Calculations on a (11-20) film of ScCuO2 (about 10 Å thick, with Al for the outermost Sc) with HSEsol yield a theoretical band gap of 3.6 eV.